Computed values

Compound	Symmetry	System	Functional	Substitutional energy [eV]
KInBr3	P-3	substitutional Ca on the K site (CaK) (9-fold site), 1 out of 8	r2SCAN meta-GGA	-0.1